Computed values

r²SCAN+U gives the (100) facet of tetragonal Ba₂FeO₃F (space group P4/nmm, No. 129) (Ba₂FeO₃F termination above Ba₂FeO₃F) an offset of the empty surface band minimum below the bulk CBM of 0.11 eV and a direction-averaged surface stress (tensile positive) of 1.0 N/m. r²SCAN gives the (210) surface of cubic antiperovskite Ca3GeO (space group Pm-3m) (ending in half a plane of CaGe over Ca2O) an offset of the empty surface band minimum below the bulk CBM of 0.23 eV and a direction-averaged surface stress (tensile positive) of 0.2 N/m. r²SCAN predicts that the (103) facet of Ruddlesden-Popper SrLa₂Al₂O₇ (a half-occupied layer of Sr termination above O) has an offset of the empty surface band minimum below the bulk CBM of 0.23 eV and a direction-averaged surface stress (tensile positive) of 1.4 N/m. r²SCAN gives the (101) facet of tetragonal BaLa₂PtO₅ (space group P4/mbm, No. 127) (La termination above 2 O) an offset of the empty surface band minimum below the bulk CBM of 1.47 eV and a direction-averaged surface stress (tensile positive) of 1.4 N/m. r²SCAN predicts that the (112) facet of tetragonal CrTaF₆ (space group I4/mmm, No. 139) (a half-occupied layer of F termination above F) has an offset of the empty surface band minimum below the bulk CBM of 0.25 eV and a direction-averaged surface stress (tensile positive) of 0.3 N/m. r²SCAN gives the (001) facet of triclinic Ba₄ZrN₄ (space group P-1, No. 2) (Ba termination above BaN₂) (remark: The ionisation energy lies outside the usual range, so it may be wrong) an offset of the empty surface band minimum below the bulk CBM of 1.18 eV and a direction-averaged surface stress (tensile positive) of 0.7 N/m. r²SCAN predicts that the (110) surface of CuZn3O(PO4)2 (space group C2/m) (ending in O over O) has an offset of the empty surface band minimum below the bulk CBM of 0.64 eV and a direction-averaged surface stress (tensile positive) of 0.6 N/m. r²SCAN+U gives the (011) facet of triclinic AgMnPO₄ (space group P-1, No. 2) (4 O termination above Mn) an offset of the empty surface band minimum below the bulk CBM of 0.29 eV and a direction-averaged surface stress (tensile positive) of 1.8 N/m. r²SCAN+rVV10 gives the (102) surface of ScSbTe3 (space group Pnma) (ending in Te over Sc) an offset of the empty surface band minimum below the bulk CBM of 0.19 eV and a direction-averaged surface stress (tensile positive) of 0.2 N/m. r²SCAN predicts that the (131) surface of CuMg5O6 (space group C2/m) (ending in CuMg5O6 over CuMg5O6) has an offset of the empty surface band minimum below the bulk CBM of 0.31 eV and a direction-averaged surface stress (tensile positive) of 4.8 N/m. r²SCAN predicts that the (101) surface of zavaritskite (BiOF) (space group P4/nmm) (ending in Bi over O) has an offset of the empty surface band minimum below the bulk CBM of 0.52 eV and a direction-averaged surface stress (tensile positive) of 0.2 N/m. r²SCAN gives the (011) facet of orthorhombic Ba₂InGaO₅ (space group Imma, No. 74) (a half-occupied layer of In termination above O) an offset of the empty surface band minimum below the bulk CBM of 0.66 eV and a direction-averaged surface stress (tensile positive) of 0.0 N/m. r²SCAN+rVV10 predicts that the (10-11) facet of hexagonal K₃P (space group P6₃/mmc, No. 194) (K termination above 2 K) has an offset of the empty surface band minimum below the bulk CBM of 0.31 eV and a direction-averaged surface stress (tensile positive) of 0.4 N/m. r²SCAN gives the (001) facet of orthorhombic Li₃Sr₂NbN₄ (space group Pnnm, No. 58) (Li₂SrN₂ termination above Li₂Sr₂Nb₂N₄) an offset of the empty surface band minimum below the bulk CBM of 1.39 eV and a direction-averaged surface stress (tensile positive) of 0.4 N/m. r²SCAN predicts that the (111) surface of BaCu3O4 (space group Cmmm) (ending in O over Cu) has an offset of the empty surface band minimum below the bulk CBM of 0.17 eV and a direction-averaged surface stress (tensile positive) of 0.1 N/m. r²SCAN gives the (110) surface of KNa2CuO2 (space group I4mm) (ending in half a plane of Na over KCuO2) an offset of the empty surface band minimum below the bulk CBM of 1.10 eV and a direction-averaged surface stress (tensile positive) of 0.2 N/m.